DFT results

Crystal	Space group	System	Method	Theoretical E_g (direct) [eV]
phenacite-type germanium nitride	-	+1% (0001) biaxial strain	HSE06@PBE	3.357
CN2Sr6Te	P4/mmm	-	HSE	0.621